| Crystal | Space group | Theory | Remark | Hole mass (harmonic mean over directions) [m_e] |
|---|---|---|---|---|
| CsLiPtF6 | P312 | SCAN | doubtful | 7.154 |
| Rb2SiP2 | Ibam | vdW-DF-C09 | - | 0.829 |